crystal & method & remark & result \\
\hline
crystalline Pt on a-HfO$_2$, interfacial oxygen 4.5 nm⁻² & DFT (r2SCAN) & a learned potential made the glass & separated-electrode WF 6.558 eV; unrelaxed W$_{sep}$ 1.785 J/m² \\
Sr$_2$SnS$_4$ (100) deposited on PbSe (110) & r²SCAN+rVV10 & - & work of separation 0.60 J/m²; d$_{min}$ (film–substrate) 2.87 Å; dipole potential step across the interface -0.72 eV \\